Pd(NH2)2 [Immm] / optB86b-vdW / ρ 3.80 g cm⁻³ / energy relative to the most stable decomposition products 107 meV/atom
BiKP2S6 [P21, no. 4] / r²SCAN+rVV10 / ρ 3.49 g cm⁻³ / energy relative to the most stable decomposition products -24 meV/atom / cohesion energy 3.54 eV per atom
CdN2H6Br2 [Cmm2, no. 35] / r²SCAN+rVV10 / ρ 3.49 g cm⁻³ / energy relative to the most stable decomposition products -65 meV/atom / cohesion energy 3.17 eV per atom
sodium zinc antimonide [P4/nmm, no. 129] / DFT-r2SCAN / ρ 4.80 g cm⁻³ / energy relative to the most stable decomposition products 9 meV/atom / cohesion energy 2.11 eV per atom / density of states at the Fermi level 0.08 per eV per atom
BeIrRhB2 [P4/nmm, no. 129] / DFT-r2SCAN / ρ 11.00 g cm⁻³ / energy relative to the most stable decomposition products 32 meV/atom / cohesion energy 6.18 eV per atom / density of states at the Fermi level 0.21 per eV per atom
alpha-sodium thiophosphate / r²SCAN+rVV10 / ρ 2.28 g cm⁻³ / energy relative to the most stable decomposition products -51 meV/atom / cohesion energy 3.47 eV per atom; vs experiment: Na3PS4 (cubic, I-43m): density = 2.2 g/cm³ (approximate value)
AuBiPbF8 [I-4, no. 82] / DFT-r2SCAN / ρ 5.69 g cm⁻³ / energy relative to the most stable decomposition products 163 meV/atom / cohesion energy 3.37 eV per atom
SrAs2 [P21/m] / r²SCAN+rVV10 / ρ 5.16 g cm⁻³ / energy relative to the most stable decomposition products 23 meV/atom / cohesion energy 3.61 eV per atom / density of states at the Fermi level 0.05 per eV per atom